Sn2SiSe3S [No. 8] was studied in r2SCAN (remark: doubtful: the cell and its end members may not have kept one structure), where its excess enthalpy over a mechanical mixture of Cm Sn2SiSe4 and Cm Sn2SiS4 equals -0.547 meV atom⁻¹.